| Crystal | Space group | Functional | Heat of formation [eV atom⁻¹] |
|---|---|---|---|
| rhombohedral CaTl<sub>2</sub>Se<sub>2</sub>O<sub>8</sub> | R-3m | r2SCAN+rVV10 | -1.36 |
| monoclinic Al<sub>3</sub>S<sub>4</sub> | C2/m | MACE-MPA-0 (machine-learned potential) | -0.90 |